Calculated properties

YTaSe4 [#15] was studied in r2SCAN, where its avg. distance from Ta to its 6 NNs equals 2.592 angstrom.
ScHfRhZn [#99] was studied in r2SCAN+SOC, where its computed bandgap energy equals 0.00 eV.
A bromine dopant on a chlorine site (6-fold site) in Li6FeCl8 [#225] (dopant: Br, 12.5%) was studied in TPSS (remark: doubtful: the average over energy may be far from the value at the Fermi level itself, and can even change the other way), where its mean density of states in a window of roughly ±0.4 eV centred on E_F equals 0.280 states/eV per atom.
Within r2SCAN, the (001) surface of PtSbAs [P213] (12.4 Å film) is found to have a conduction band minimum below the vacuum level of 4.80 eV.
Within r2SCAN, Zr3Nb3Au2 [#155] is found to have a mean density of states in a window of roughly ±0.4 eV centred on E_F of 0.700 states/eV per atom and a mixing enthalpy with respect to Pm-3n Nb3Au and Pm-3n Zr3Au of -23.67 meV per atom.
Within LDA, Pb2Cd2SnSe5 [#166] (remark: doubtful: the gap is so narrow that the bands may be inverted) is found to have an average electron effective mass of 0.18 m0.
Within HISS, the (010) BiAsS3 surface [#62] (3.8 Å thin film) is found to have a conduction band minimum below the vacuum level of 3.16 eV.
The (101) surface of CuInSn [P42/mmc] (14.6 Å film) was studied in PBEsol, where its work function equals 4.22 eV.